First-principles data

Vac_O-Nb_Zr in baddeleyite (ZrO2) (global-minimum configuration found for each charge state) was studied in DFT-HSE06 (remark: the supercell may bias an open shell's anisotropy; not checked against measurements), where its change in formation energy at a hydrostatic volume change of -1.5% (charge 0) equals -64 meV, its change in formation energy at a hydrostatic volume change of +1.5% (charge 0) equals 57 meV, its change in formation energy at -2% biaxial strain in the (001) plane (charge 0) equals -135 meV, its change in formation energy at +2% biaxial strain in the (001) plane (charge 0) equals 30 meV, its change in formation energy at -1% strain under uniaxial stress along [100] (charge 0) equals -12 meV and its change in formation energy at +1% strain under uniaxial stress along [100] (charge 0) equals 9 meV.

Within ωB97M-V/SMD//B3LYP-D4, the aqueous cleavage of the Si-Ge bond of Si(GeH3)(SiH3)(OH)-GeH3 (a cluster model of SiGe) by F⁻ (3 further explicit waters, etchant at 1 mol/L, associative path) (remark: this method missed its lab check; no saddle was found, so a constrained structure stands in for it) is found to have a Gibbs energy of the second transition state relative to the separated reactants (Si-Ge breaks, 25 °C) of 38.7 kJ/mol.

Ti_Al-Li_Al in wurtzite AlN in No. 186 (charge -2, spin 1/2, about Cs symmetry, nucleus: N with 2 Al at 1.82 Å, 1 Ti at 1.86 Å and 1 Li at 2.08 Å, 1.86 Å from the atom with the most spin) was studied in DD-PBE0 on HSE06 geometries, where its isotropic ¹⁴N hyperfine coupling a equals -4.12 MHz, its axial ¹⁴N hyperfine coupling b (A∥ = a + 2b) equals -0.56 MHz, its quadrupole coupling eQVzz/h of ¹⁴N equals -0.89 MHz and its net spin on the atom (in its Voronoi cell) equals -0.018 electrons.

Within DFT-HSE06, the Ba_B defect in c-BP (remark: not checked against measurements) is found to have a zero phonon line (hole capture at charge -1) of 1.14 eV.

Within G0W0@ωB97X-D3(BJ)//ωB97X-D3(BJ), gaseous GeCl4(NH3) (name: amminetetrachlorogermanium) is found to have a binding energy of occupied level 1 (counted from the highest, with levels of like energy grouped) of 11.0 eV, a binding energy of occupied level 2 (counted from the highest, with levels of like energy grouped) of 11.6 eV, a binding energy of occupied level 3 (counted from the highest, with levels of like energy grouped) of 11.9 eV, a binding energy of occupied level 4 (counted from the highest, with levels of like energy grouped) of 11.9 eV, a binding energy of occupied level 5 (counted from the highest, with levels of like energy grouped) of 12.4 eV and a binding energy of occupied level 6 (counted from the highest, with levels of like energy grouped) of 14.3 eV.

Within DFT-r2SCAN, NbP in I41md (NbAs-type structure, in shear on (001) along [110], other stresses relaxed) (remark: not checked against measurements) is found to have an engineering shear strain at the peak stress of 21 %.

Ru(EtCp)2 adsorbed on bare hexagonal La2O3(0001) (coverage 0.83 per nm², intact) was studied in r2SCAN+rVV10, where its shortest bond from adsorbate H to surface La equals 2.90 Å and its largest change in Ru-C bond length on adsorption equals 0.015 Å.

Within DFT-PBEsol, the step running along the [010] direction on the (100) facet of Ni in No. 225 (non-reconstructed (701) vicinal slab, 1 ML step height, 12.1 Å terrace width) (remark: such dipoles came out smaller than the few measured ones) is found to have a step dipole moment per period (positive if it lowers the work function) of 0.188 D.

Within RPBE//r2SCAN+rVV10, the removal of one surface atom as AsO(g) on initially clean GaAs(110) after adsorption of 0.7 O atoms per nm² (cell area 1.35 nm²) (remark: not checked against measurements; a rebuilt layer, which a real surface needn't reach; an upper bound) is found to have a removal energy (at the easiest site found, with any ligands taken from the surface) of 3.66 eV.

WS2 (2H polytype, P63/mmc) containing 7.7×10²⁰ C atoms per cm³ on 2.08% of its S lattice sites (bulk layered structure, periodically repeated neutral impurities, r2SCAN+rVV10 lattice of the pure host, spin-orbit coupling not included) was studied in LAK on r2SCAN+rVV10 geometries (remark: not checked against measurements; the valence band edge is ill-defined), where its shift on doping of the lowest level into which the valence band edge splits equals -0.283 eV, its spectral weight of the lowest level into which the valence band edge splits equals 60 %, its shift on doping of the second-lowest level into which the valence band edge splits equals 0.490 eV and its spectral weight of the second-lowest level into which the valence band edge splits equals 36 %.

The Zn_Ir defect in IrSi (iridium silicide) in No. 62 was studied in DFT-r2SCAN (remark: not checked against measurements), where its solution energy (against bulk Zn and bulk Ir) equals 0.97 eV.

An ordered monolayer of the thiol C2H6S (R-SH → RS* + H*, R = ethyl, H* on a surface anion) on uncovered (10-10) surface of hexagonal wurtzite-type ZnO (molecular coverage 4.47 nm⁻², 3 per periodic cell) was studied in rev-vdW-DF2 (remark: this kind of calculation missed its lab check), where its monolayer thickness (from the uncoated surface's top atom to the molecules', not counting H) equals 3.8 Å.

the Al-N hydrolysis step in acidic wet etching of AlN (modeled by the Al(OH)F(H2O)-NHAl(OH)2(H2O) cluster) with aqueous H3O⁺ (3 extra explicit H2O, [etchant] = 1 M, hydrolysis pathway) was studied in ωB97M-V/SMD//B3LYP-D4 (remark: this method missed its lab check; the metal has fewer neighbors than in many solids, so may react far more easily than its film; the metal may hold too few waters; ωB97M-V's barriers on metals are below measured ones; forms with a further bridge, which can be much lower, were left out), where its gas-phase electronic part of the Gibbs energy barrier at 25 °C equals 99.8 kJ/mol, its continuum solvation part of the Gibbs energy barrier at 25 °C equals -22.7 kJ/mol, its zero-point part of the Gibbs energy barrier at 25 °C equals -5.8 kJ/mol, its thermal enthalpy part of the Gibbs energy barrier at 25 °C equals -3.0 kJ/mol and its entropic (-TΔS) part of the Gibbs energy barrier at 25 °C equals 5.1 kJ/mol.

Within harmonic transition-state theory on rev-vdW-DF2, the decomposition of SiH2CH3* into SiHCH3* and H* over Ni/Si-terminated NiSi(010) (lattice constants ordered b < a < c) (remark: this method missed its lab check on barriers; a bond is so stretched that an adsorbate may be little more than its pieces; the path may not begin at the reactant's pose; no saddle, as the path falls straight to the products) is found to have a log10 of the forward rate constant in s⁻¹ (200 °C) of 12.3, a log10 of the forward rate constant in s⁻¹ (300 °C) of 12.5 and a log10 of the forward rate constant in s⁻¹ (400 °C) of 12.6.

Within RPBE//rev-vdW-DF2, the growth of solid Mo5Si3 from vapor-phase reactants (5 MoOCl4 + 13 SiH4 → Mo5Si3 + 5 SiCl4↑ + 5 SiO↑ + 26 H2↑) (remark: this method missed its lab check, putting depositions too far uphill) is found to have an electronic reaction energy of -6.65 eV, a reaction free energy with each gas at 1 bar (200 °C) of -17.06 eV, a reaction free energy with each gas at 1 bar (300 °C) of -19.02 eV and a reaction free energy with each gas at 1 bar (400 °C) of -21.04 eV.

Within binary-encounter-Bethe (BEB) theory on G0W0 levels//ωB97X-D3(BJ), gaseous RhF2Cl (name: chlorodifluororhodium) (remark: not checked against measurements) is found to have a total electron-impact ionization cross section at 12 eV of 0.106 Å², a total electron-impact ionization cross section at 15 eV of 0.937 Å², a total electron-impact ionization cross section at 20 eV of 3.09 Å², a total electron-impact ionization cross section at 30 eV of 6.38 Å², a total electron-impact ionization cross section at 50 eV of 9.44 Å² and a total electron-impact ionization cross section at 70 eV of 10.4 Å².

monolayer TaOClI in the NbOI2 structure, Cl on the upper side and I on the lower side (structure relaxed starting from a polar configuration) was studied in HSE06 on r2SCAN+rVV10 geometries (remark: not checked against measurements; it has no polar well), where its valence band maximum relative to the vacuum above (at X) equals -6.489 eV and its conduction band minimum relative to the vacuum above (at Y) equals -4.700 eV.

gaseous SbF2 (name: antimony difluoride) was studied in binary-encounter-Bethe (BEB) theory on G0W0 levels//ωB97X-D3(BJ) (remark: not checked against measurements), where its total electron-impact ionization cross section at 70 eV equals 6.20 Å², its total electron-impact ionization cross section at 100 eV equals 6.26 Å², its total electron-impact ionization cross section at 200 eV equals 5.31 Å², its total electron-impact ionization cross section at 500 eV equals 3.32 Å² and its total electron-impact ionization cross section at 1000 eV equals 2.06 Å².

C on O's site next to Fe on Ga's site in beta-Ga2O3 in C2/m (charge +1, spin 2, on the Ga site with 6 O at a mean 2.00 Å and the O site with 3 Ga at a mean 1.87 Å, about Cs symmetry, nucleus: O with 2 Ga at 1.84 to 1.95 Å and 1 Fe at 1.93 Å, 1.93 Å from the atom with the most spin, mean of 2 alike) was studied in DFT-HSE06 (remark: may be spin-contaminated), where its net p spin on the atom (in its PAW sphere) equals 0.099 electrons.

Within RPBE on r2SCAN+rVV10 geometries, a short-circuited TaN(111)/Hf0.5Zr0.5O2(001)/TaN(111) capacitor with a polar Pca2_1 film and Ta-terminated electrodes (8-cation-layer single-domain film, chemically ordered alloy, rock-salt TaN electrodes strained to match it, abrupt interfaces, polarization relative to cubic fluorite, O-enriched top interface (1/2 atom added per outermost cation), polarized toward the top electrode) (remark: not checked against measurements; an electrode reconstructed) is found to have an out-of-plane electric field in the film (negative if it opposes the polarization) of 0.5 MV/cm.

zinc blende AlN with In on 4.17% of the cation sites and La on 4.17% of the cation sites (stress-free, one quasi-random Al44In2La2N48 cell) was studied in HSE06 on r2SCAN+rVV10 geometries (remark: not checked against measurements), where its energy relative to the wurtzite phase equals 46.3 meV per formula unit.

A C atom (in C12H33N4Zr; bonded to 2 H, N and C; one of 4 alike) of reacted Zr(NEtMe)4 (turned into C12H33N4Zr (with H from the slab, on Ga and O)) on amorphous InGaZnO4 with 6.9 OH per nm² (coverage 0.43 per nm²) was studied in PBEsol ΔSCF on r2SCAN+rVV10 geometries (remark: its lab check passed, but had no case like this; one small patch, and a learned potential made the glass; the surface is metastable, as it has a lower form; other products may be lower), where its core-level C 1s binding energy (from the vacuum level of the adsorbate-free surface, calibrated to one measured line) equals 290.28 eV.

Within DFT-PBEsol, diffusion of the N self-interstitial along the Σ9 (221)[1-10] symmetric tilt grain boundary in rock-salt TiN (remark: not checked against measurements) is found to have a segregation energy from the same defect in bulk TiN (negative if bound) of -4.98 eV.

Within r2SCAN+rVV10, one N2 molecule in amorphous silicon nitride with excess silicon and 13 at.% incorporated H (SiN:H, simulated as Si52N56H16) (most favorable site in one cell, center to nearest glass atom 2.54 Å before insertion, shortest contact after insertion 2.44 Å for N–H, no thermal motion) (remark: the glass is a bond-switching model; for the intact gas, which may also react with the glass) is found to have a harmonic wavenumber of the guest with the glass held still (highest mode) of 2480 cm-1, a harmonic wavenumber of the guest with the glass held still (2nd highest mode) of 180 cm-1, a harmonic wavenumber of the guest with the glass held still (3rd highest mode) of 150 cm-1, a harmonic wavenumber of the guest with the glass held still (4th highest mode) of 120 cm-1, a harmonic wavenumber of the guest with the glass held still (5th highest mode) of 90 cm-1 and a harmonic wavenumber of the guest with the glass held still (6th highest mode) of 90 cm-1.